Calculated properties

HSE06 on r²SCAN geometries predicts that an H atom (neighbours Ga at 1.59 Å (which has 3 O); nearest O at 2.63 and 2.70 Å) at an O vacancy holding one H (charge -1; as H on metal; the missing O was bonded to 1 In and 2 Ga; nearest metals Ga at 1.6 Å, Ga at 1.8 Å, In at 2.3 Å, Zn at 3.2 Å and Zn at 3.2 Å) in InGaZnO₄ in a low-density amorphous state at 4.75 g/cm³ (remark: such values missed their lab check, which had only other elements; a learned potential made the glass; metals trap two of the electrons, and in HSE06 such forms are almost never as stable as charge +1) has a ²H C_Q of 0.063 MHz and a ηQ of 0.20. LAK on r²SCAN geometries gives an H atom (neighbours In at 1.89 Å (which has 5 O), In at 1.90 Å (4 O); nearest O at 2.42 and 2.44 Å) at interstitial H (charge -1; as H on metal; nearest metals In at 1.9 Å, In at 1.9 Å, In at 2.6 Å, In at 2.6 Å and In at 3.8 Å) in In₂O₃ (amorphous) (remark: such values missed their lab check, which had only other elements; a learned potential made the glass; usually not the lowest form at this charge) a ²H C_Q of 0.047 MHz and a ηQ of 0.48. DFT (r2SCAN) predicts that an H atom (of a hydroxyl; nearest O at 0.990 and 1.69 Å; its O has Ga at 1.97 Å (which has 5 O), Ga at 1.99 Å (5 O), Zn at 2.37 Å (5 O)) at interstitial H (charge +1; as a hydroxyl; nearest metals Ga at 2.3 Å, Ga at 2.5 Å, Ga at 2.5 Å, In at 2.6 Å and Zn at 3.0 Å) in amorphous 2:2:1 indium-gallium-zinc oxide (remark: such values missed their lab check, which had only other elements; a learned potential made the glass) has a ²H C_Q of 0.212 MHz and a ηQ of 0.03. LAK on r²SCAN geometries predicts that an H atom (neighbours Zn at 1.78 Å (which has 4 O), In at 1.91 Å (5 O); nearest O at 2.45 and 2.58 Å) at interstitial H (charge -1; as H on metal; nearest metals Zn at 1.8 Å, In at 1.9 Å, Ga at 2.7 Å, In at 3.2 Å and Ga at 3.2 Å) in amorphous 1:3:2 indium-gallium-zinc oxide (remark: such values missed their lab check, which had only other elements; a learned potential made the glass; usually not the lowest form at this charge) has a ²H C_Q of 0.037 MHz and a ηQ of 0.66. DFT (r2SCAN) gives an H atom (neighbours Ga at 1.56 Å (which has 3 O); nearest O at 2.71 and 2.82 Å) at an O vacancy holding one H (charge -1; as H on metal; the missing O was bonded to 1 Ga and 3 Zn; nearest metals Ga at 1.7 Å, Zn at 2.0 Å, Zn at 2.5 Å, Zn at 2.6 Å and Zn at 3.3 Å) in amorphous 1:1:4 indium-gallium-zinc oxide (remark: such values missed their lab check, which had only other elements; a learned potential made the glass; it may ionize in a larger cell; metals trap two of the electrons, and in HSE06 such forms are almost never as stable as charge +1; includes a lasting rearrangement of the glass) a ²H C_Q of 0.077 MHz and a ηQ of 0.09. HSE06 on r²SCAN geometries gives an H atom (neighbours Zn at 1.61 Å (which has 3 O), Zn at 1.63 Å (4 O); nearest O at 2.68 and 2.92 Å) at an O vacancy holding one H (charge +1; as H on metal; the missing O was bonded to 1 Ga and 3 Zn; nearest metals Zn at 1.7 Å, Zn at 1.8 Å, Zn at 2.6 Å, Ga at 3.2 Å and Ga at 3.2 Å) in a-GaZnO (Ga:Zn = 1:1) (remark: such values missed their lab check, which had only other elements; a learned potential made the glass; includes a lasting rearrangement of the glass) a ²H C_Q of 0.109 MHz and a ηQ of 0.07. LAK on r²SCAN geometries gives an H atom (of a hydroxyl; nearest O at 1.008 and 1.60 Å; its O has Ga at 1.96 Å (which has 5 O), In at 2.09 Å (6 O)) at interstitial H (charge +1; as a hydroxyl; nearest metals Ga at 2.5 Å, Ga at 2.7 Å, In at 2.7 Å, In at 2.7 Å and Ga at 2.8 Å) in a-InGaO (In:Ga = 1:1) (remark: such values missed their lab check, which had only other elements; a learned potential made the glass) a ²H C_Q of 0.170 MHz and a ηQ of 0.06. HSE06 on r²SCAN geometries predicts that an H atom (of a hydroxyl; nearest O at 0.987 and 1.81 Å; its O has Zn at 2.07 Å (which has 4 O), In at 2.19 Å (6 O), In at 2.29 Å (6 O)) at interstitial H (charge -1; as a hydroxyl; nearest metals Zn at 2.4 Å, Zn at 2.4 Å, In at 2.7 Å, In at 2.7 Å and Ga at 2.7 Å) in amorphous In-Ga-Zn oxide (In:Ga:Zn = 5:1:3) (remark: such values missed their lab check, which had only other elements; a learned potential made the glass; it may ionize in a larger cell; metals trap two of the electrons, and in HSE06 such forms are almost never as stable as charge +1) has a ²H C_Q of 0.229 MHz and a ηQ of 0.06. HSE06 on r²SCAN geometries gives an H atom (neighbours Ga at 1.66 Å (which has 3 O), Zn at 1.78 Å (3 O), Zn at 2.20 Å (3 O); nearest O at 2.70 and 2.72 Å) at an O vacancy holding two H (charge 0; as two H on metals; the missing O was bonded to 1 In, 1 Ga and 2 Zn; nearest metals Ga at 1.8 Å, Zn at 1.8 Å, Zn at 2.5 Å, In at 2.9 Å and Zn at 3.5 Å) in amorphous 1:3:6 indium-gallium-zinc oxide (remark: such values missed their lab check, which had only other elements; a learned potential made the glass; includes a lasting rearrangement of the glass) a ²H C_Q of 0.072 MHz and a ηQ of 0.33. HSE06 on r²SCAN geometries gives an H atom (neighbours In at 1.90 Å (which has 5 O), In at 1.97 Å (4 O); nearest O at 2.40 and 2.53 Å) at interstitial H (charge -1; as H on metal; nearest metals In at 1.9 Å, In at 2.0 Å, In at 3.2 Å, In at 3.4 Å and In at 3.5 Å) in a-InGaO (In:Ga = 3:1) (remark: such values missed their lab check, which had only other elements; a learned potential made the glass; usually not the lowest form at this charge; the sign means little, as η is near 1) a ²H C_Q of 0.034 MHz and a ηQ of 0.94. HSE06 on r²SCAN geometries predicts that an H atom (of a hydroxyl; nearest O at 0.983 and 1.90 Å; its O has Ga at 1.91 Å (which has 4 O), Ga at 1.98 Å (5 O), In at 2.50 Å (6 O)) at interstitial H (charge +1; as a hydroxyl; nearest metals Ga at 2.4 Å, Ga at 2.5 Å, Ga at 2.8 Å, Ga at 2.8 Å and In at 3.2 Å) in amorphous 2:3:1 indium-gallium-zinc oxide (remark: such values missed their lab check, which had only other elements; a learned potential made the glass) has a ²H C_Q of 0.238 MHz and a ηQ of 0.09. HSE06 on r²SCAN geometries gives an H atom (neighbours Zn at 1.74 Å (which has 3 O), In at 1.94 Å (4 O), In at 2.41 Å (4 O); nearest O at 2.76 and 2.91 Å) at an O vacancy holding one H (charge +1; as H on metal; the missing O was bonded to 3 In and 1 Zn; nearest metals Zn at 1.9 Å, In at 2.1 Å, In at 2.5 Å, In at 2.6 Å and Zn at 3.5 Å) in amorphous In-Ga-Zn oxide (In:Ga:Zn = 2:1:1) (remark: such values missed their lab check, which had only other elements; a learned potential made the glass) a ²H C_Q of 0.036 MHz and a ηQ of 0.61. HSE06 on r²SCAN geometries predicts that an H atom (of a hydroxyl; nearest O at 0.976 and 2.00 Å; its O has In at 2.07 Å (which has 5 O), In at 2.14 Å (6 O)) at interstitial H (charge +1; as a hydroxyl; nearest metals In at 2.6 Å, Ga at 2.6 Å, In at 2.8 Å, In at 3.1 Å and In at 3.1 Å) in amorphous 3:2:1 indium-gallium-zinc oxide (remark: such values missed their lab check, which had only other elements; a learned potential made the glass; includes a lasting rearrangement of the glass) has a ²H C_Q of 0.260 MHz and a ηQ of 0.04. LAK on r²SCAN geometries predicts that an H atom (neighbours Ga at 1.56 Å (which has 3 O), Ga at 1.97 Å (4 O); nearest O at 2.19 and 2.55 Å) at an O vacancy holding two H (charge 0; as two H on metals; the missing O was bonded to 4 Ga; nearest metals Ga at 1.8 Å, Ga at 2.1 Å, Ga at 2.2 Å, Ga at 2.3 Å and Ga at 3.2 Å) in Ga₂O₃ (amorphous) (remark: such values missed their lab check, which had only other elements; a learned potential made the glass) has a ²H C_Q of 0.086 MHz and a ηQ of 0.31. DFT (r2SCAN) predicts that an H atom (neighbours Zn at 1.58 Å (which has 3 O), In at 2.24 Å (3 O); nearest O at 2.40 and 2.73 Å) at an O vacancy holding one H (charge -1; as H on metal; the missing O was bonded to 2 In and 2 Zn; nearest metals Zn at 1.8 Å, In at 2.0 Å, Zn at 2.3 Å, In at 2.7 Å and In at 3.7 Å) in amorphous 5:1:6 indium-gallium-zinc oxide (remark: such values missed their lab check, which had only other elements; a learned potential made the glass; it may ionize in a larger cell; metals trap two of the electrons, and in HSE06 such forms are almost never as stable as charge +1) has a ²H C_Q of 0.058 MHz and a ηQ of 0.29. HSE06 on r²SCAN geometries predicts that an H atom (neighbours Ga at 1.56 Å (which has 3 O); nearest O at 2.56 and 2.59 Å) at an O vacancy holding one H (charge -1; as H on metal; the missing O was bonded to 1 In and 2 Ga; nearest metals Ga at 1.4 Å, In at 1.9 Å, Ga at 2.1 Å, In at 3.4 Å and Ga at 3.5 Å) in amorphous In-Ga-Zn oxide (In:Ga:Zn = 1:4:1) (remark: such values missed their lab check, which had only other elements; a learned potential made the glass; metals trap two of the electrons, and in HSE06 such forms are almost never as stable as charge +1) has a ²H C_Q of 0.075 MHz and a ηQ of 0.08. LAK on r²SCAN geometries gives an H atom (neighbours Zn at 1.68 Å (which has 3 O), In at 1.97 Å (4 O); nearest O at 2.50 and 2.56 Å) at interstitial H (charge -1; as H on metal; nearest metals Zn at 1.7 Å, In at 2.0 Å, Zn at 2.5 Å, Ga at 3.1 Å and Zn at 3.1 Å) in amorphous 1:1:2 indium-gallium-zinc oxide (remark: such values missed their lab check, which had only other elements; a learned potential made the glass; usually not the lowest form at this charge; the sign means little, as η is near 1) a ²H C_Q of 0.039 MHz and a ηQ of 0.94. DFT (r2SCAN) gives an H atom (of a hydroxyl; nearest O at 1.012 and 1.64 Å; its O has In at 2.14 Å (which has 5 O), Zn at 2.46 Å (5 O), In at 2.48 Å (6 O), In at 2.52 Å (6 O)) at interstitial H (charge -1; as a hydroxyl; nearest metals In at 2.6 Å, In at 2.7 Å, In at 2.8 Å, In at 2.9 Å and In at 2.9 Å) in a-InZnO (In:Zn = 5:1) (remark: such values missed their lab check, which had only other elements; a learned potential made the glass; it may ionize in a larger cell; metals trap two of the electrons, and in HSE06 such forms are almost never as stable as charge +1; includes a lasting rearrangement of the glass) a ²H C_Q of 0.168 MHz and a ηQ of 0.07. DFT (r2SCAN) predicts that an H atom (neighbours In at 1.82 Å (which has 5 O), In at 2.12 Å (5 O), Zn at 2.24 Å (4 O); nearest O at 2.36 and 2.51 Å) at interstitial H (charge -1; as H on metal; nearest metals In at 1.8 Å, In at 2.1 Å, Zn at 2.2 Å, Zn at 2.8 Å and Ga at 3.0 Å) in amorphous 4:1:1 indium-gallium-zinc oxide (remark: such values missed their lab check, which had only other elements; a learned potential made the glass; the structure isn't a minimum in HSE06; usually not the lowest form at this charge) has a ²H C_Q of 0.056 MHz and a ηQ of 0.28. DFT (r2SCAN) predicts that an H atom (of a hydroxyl; nearest O at 0.993 and 1.65 Å; its O has Ga at 1.88 Å (which has 4 O), In at 2.36 Å (5 O)) at an O vacancy holding two H (charge +2; as one H on metal and a hydroxyl; the missing O was bonded to 3 In and 1 Ga; nearest metals Ga at 1.7 Å, In at 2.3 Å, In at 2.6 Å, In at 2.9 Å and In at 3.3 Å) in amorphous In-Ga-Zn oxide (In:Ga:Zn = 3:1:1) (remark: such values missed their lab check, which had only other elements; a learned potential made the glass) has a ²H C_Q of 0.204 MHz and a ηQ of 0.10. LAK on r²SCAN geometries gives an H atom (neighbours In at 1.85 Å (which has 5 O), In at 2.14 Å (4 O); nearest O at 2.56 and 2.78 Å) at an O vacancy holding one H (charge -1; as H on metal; the missing O was bonded to 3 In; nearest metals In at 2.1 Å, In at 2.1 Å, In at 3.1 Å, In at 3.6 Å and Ga at 3.7 Å) in amorphous In-Ga-Zn oxide (In:Ga:Zn = 10:1:1) (remark: such values missed their lab check, which had only other elements; a learned potential made the glass; it may ionize in a larger cell; metals trap two of the electrons, and in HSE06 such forms are almost never as stable as charge +1; includes a lasting rearrangement of the glass) a ²H C_Q of 0.039 MHz and a ηQ of 0.52. HSE06 on r²SCAN geometries predicts that an H atom (neighbours Zn at 1.81 Å (which has 3 O), Zn at 1.83 Å (2 O), Zn at 1.84 Å (3 O); nearest O at 2.83 and 2.91 Å) at an O vacancy holding one H (charge -1; as H on metal; the missing O was bonded to 4 Zn; nearest metals Zn at 1.8 Å, Zn at 1.8 Å, Zn at 2.2 Å, Zn at 2.7 Å and Zn at 3.3 Å) in amorphous Ga-Zn oxide (Ga:Zn = 1:5) (remark: such values missed their lab check, which had only other elements; a learned potential made the glass; metals trap two of the electrons, and in HSE06 such forms are almost never as stable as charge +1) has a ²H C_Q of -0.041 MHz and a ηQ of 0.13. DFT (r2SCAN) gives an H atom (of a hydroxyl; nearest O at 0.964 and 2.61 Å; its O has Zn at 1.92 Å (which has 4 O), Zn at 1.99 Å (5 O)) at interstitial H (charge +1; as a hydroxyl; nearest metals Zn at 2.4 Å, Zn at 2.5 Å, Zn at 2.7 Å, Ga at 3.1 Å and Ga at 3.1 Å) in amorphous In-Ga-Zn oxide (In:Ga:Zn = 1:2:1) (remark: such values missed their lab check, which had only other elements; a learned potential made the glass) a ²H C_Q of 0.310 MHz and a ηQ of 0.07. DFT (r2SCAN) gives an H atom (of a hydroxyl; nearest O at 0.991 and 1.75 Å; its O has In at 2.17 Å (which has 5 O), In at 2.23 Å (6 O)) at interstitial H (charge -1; as a hydroxyl; nearest metals In at 2.6 Å, In at 2.8 Å, Ga at 2.9 Å, Ga at 3.0 Å and Ga at 3.4 Å) in amorphous In-Ga oxide (In:Ga = 1:2) (remark: such values missed their lab check, which had only other elements; a learned potential made the glass; metals trap two of the electrons, and in HSE06 such forms are almost never as stable as charge +1) a ²H C_Q of 0.219 MHz and a ηQ of 0.06. LAK on r²SCAN geometries predicts that an H atom (neighbours In at 1.95 Å (which has 5 O), In at 2.14 Å (5 O), In at 2.43 Å (5 O); nearest O at 2.59 and 2.69 Å) at an O vacancy holding one H (charge +1; as H on metal; the missing O was bonded to 4 In; nearest metals In at 2.1 Å, In at 2.3 Å, In at 2.3 Å, In at 2.5 Å and Ga at 3.5 Å) in amorphous In-Ga-Zn oxide (In:Ga:Zn = 3:1:2) (remark: such values missed their lab check, which had only other elements; a learned potential made the glass) has a ²H C_Q of 0.035 MHz and a ηQ of 0.33.